DFT results

| Formula | Space group | System | Theory | Remark | Result |
|---|---|---|---|---|---|
| ordered Hf₀.₅Ti₀.₅Se₂ | P3̄m1 | neutral V_Hf, 24-atom cell | r²SCAN+D3(BJ) | - | average DOS within approximately ±0.4 eV of the Fermi level 0.443 states/eV per atom |
| TaNb₃C₂N₂ | Pm | B_C (next to 4 Nb and 2 Ta), 25% B | DFT-r2SCAN | - | average DOS within approximately ±0.4 eV of the Fermi level 0.542 states/eV per atom |
| NbSn2S4Se2 | P3m1 | neutral Sn interstitial, 36-atom cell | optB88-vdW | - | average DOS within approximately ±0.4 eV of the Fermi level 0.368 states/eV per atom |
| HfVTe₄ | P2/m | Nb_V, 1 in 4 | vdW-DF-cx | - | average DOS within approximately ±0.4 eV of the Fermi level 0.566 states/eV per atom; electron spin polarization in an energy window around E_F 43.06 %; total spin magnetic moment of the cell 4.83 μB; maximum local spin moment 1.634 μB |
| TaPt₃SSe₇ | P3m1 | neutral V_Pt (site 3 of 3), 36-atom cell | r²SCAN+rVV10 | - | average DOS within approximately ±0.4 eV of the Fermi level 0.450 states/eV per atom |
| CoNiSi2 | Pmm2 | - | DFT-PBE | - | average DOS within approximately ±0.4 eV of the Fermi level 0.398 states/eV per atom; electron spin polarization in an energy window around E_F -22.45 %; maximum local spin moment 0.351 μB |
| Ti₃Ta₃Al₂C₄ | P3m1 | neutral V_C (site 2 of 4), 48-atom cell | DFT-PBEsol | - | average DOS within approximately ±0.4 eV of the Fermi level 0.403 states/eV per atom |
| Li₂AgAl | F4̄3m | neutral Ag_Li (next to 4 Al and 4 Li), 32-atom cell | DFT-PBEsol | - | average DOS within approximately ±0.4 eV of the Fermi level 0.320 states/eV per atom |
| TiSi | Cmmm | neutral Ti vacancy, 32-atom cell | DFT-PBE | - | average DOS within approximately ±0.4 eV of the Fermi level 0.665 states/eV per atom |
| pyrite-type osmium disulfide | Pa3̄ | - | DFT-PBEsol | doubtful: the average over energy may be far from the value at the Fermi level itself, and can even change the other way | average DOS within approximately ±0.4 eV of the Fermi level 0.057 states/eV per atom |
| Si₂CGe | P3m1 | P_Ge, 1 in 9 | DFT-r2SCAN | - | average DOS within approximately ±0.4 eV of the Fermi level 0.176 states/eV per atom |
| RuCo2NiSi8 | P4/mmm | Cu substituting for Co, 1 in 4 | DFT-PBEsol | - | average DOS within approximately ±0.4 eV of the Fermi level 0.308 states/eV per atom |
| cubic Laves phase ZrMo₂ | - | neutral V_Zr, 24-atom cell | DFT-PBE | - | average DOS within approximately ±0.4 eV of the Fermi level 0.862 states/eV per atom |
| ordered PdSe₁.₅S₀.₅ | P2₁ | Bi_Se (site 3 of 3), 16.7% Bi | PBE+rVV10L | - | average DOS within approximately ±0.4 eV of the Fermi level 0.450 states/eV per atom |
| SrMg₄Ti | P6̄m2 | neutral V_Sr, 36-atom cell | DFT (LDA) | doubtful | average DOS within approximately ±0.4 eV of the Fermi level 0.943 states/eV per atom; total spin magnetic moment of the cell 5.041 μB |
| TiMoS₂Se₂ | P6̄m2 | neutral S_Mo, 24-atom cell | DFT (LDA) | - | average DOS within approximately ±0.4 eV of the Fermi level 0.494 states/eV per atom |